Simulation summary

Cs2TlBr3 (Immm, no. 71) | HSE06+BSE | binding energy of the first direct exciton 1.041 eV | energy of the lowest optically active exciton 3.618 eV | refractive index at 589 nm including excitonic effects 2.073
Ti3TaC3 (Cmcm), -0.8% biaxial strain in the (010) plane | r²SCAN | volume 11.5 Å³/atom
HfPd2Cu (P4/mmm) | PBEsol | volume 15.1 Å³/atom
CaGa2SSe3 (P1, no. 1) | LDA+U | theoretical band-gap energy 2.29 eV